formula, system, functional, remark, stable charge q for E_F at the VBM of monoclinic HfO₂ [e], stable charge with the Fermi level at the CBM of monoclinic HfO₂ [e]
V_O + 2 H near the m-HfO₂(001)/a-SiO₂ interface, 5.9 Å into the monoclinic HfO2 from interface 1, HISS, one site in one model; shallow levels aren't counted; the passivant doesn't stay bonded at the defect; its depth differs with its charge, 4, -4